CsCl-type RuSi(110) with a thin melt-quenched Al2O3 cap (layer with 52 atoms nm⁻², mean of 2 structures, cell cross-section 96 Å²) was studied in r²SCAN (remark: a learned potential made the layer), where its d(Ru–Al), mean over bonds between added atoms and substrate equals 2.73 Å, its d(Ru–O), mean over bonds between added atoms and substrate equals 2.31 Å, its d(Si–Al), mean over bonds between added atoms and substrate equals 2.71 Å and its d(Si–O), mean over bonds between added atoms and substrate equals 1.75 Å. Within r²SCAN, Al2O3/Ru(10-10) interface with hcp Ru and a thin melt-quenched Al2O3 layer (49 at./nm² overlayer, 2-sample average, termination with as-cut d_12 = 0.78 Å, surface cell A = 92 Å²) (remark: a learned potential made the layer) is found to have a d(Ru–Al), mean over bonds between added atoms and substrate of 2.85 Å and a d(Ru–O), mean over bonds between added atoms and substrate of 2.18 Å. hcp Ru(0001) surface with a single Al adatom per surface supercell (surface unit cell of area 101 Å²) was studied in r²SCAN, where its d(Ru–Al), mean over bonds between added atoms and substrate equals 2.46 Å.